First-principles data

When HfZrTi [P63/mmc] is calculated with r2SCAN meta-GGA, the plasma energy is 2.99 eV, the r.m.s. Fermi speed is 3.11 ×10⁵ m/s and the interconnect figure of merit ρλ is 18.4 ×10⁻¹⁶ Ω m². When Sc4Pt7Ga6 [Im-3m] is calculated with r2SCAN meta-GGA, the volume is 16.4 Å³/atom. We ran r2SCAN meta-GGA on Sc2CuSb4 [P-4m2] and found that its average interband ε₂ between 800 and 2500 nm is 23. When CrP2O7 [C2] is calculated with r²SCAN+U, the magnetic moment per atom is 0.20 μ_B/atom. We ran r2SCAN meta-GGA on HfZr5Al3 [P63/mcm] and found that its average volume of hafnium atoms by Bader partitioning is 19.9 Å3, its average volume of zirconium atoms by Bader partitioning is 18.7 Å3 and its average volume of aluminum atoms by Bader partitioning is 23.4 Å3. We ran r²SCAN+U on Na3Li3Mn2(CO3)2(PO4)2 [P1] and found that its energy above the convex hull is 30 meV per atom and its mass per unit volume is 2.90 g/cm^3. We ran r2SCAN meta-GGA on AuSb2O6 [P21/c] and found that its magnetic moment per atom is 0.00 μ_B/atom. When C13H13ClN2OS [P-1] is calculated with r²SCAN+rVV10, the conduction-band density-of-states effective mass is 8.8 m_0, the Nc at room temperature is 6.6e+20 per cm³, the energy separation to the next conduction band is 0.03 eV, the hole eff. mass is 5.2 m_0, the density of states effective mass of holes is 7.1 m_0 and the Nv at room temperature is 4.8e+20 per cm³.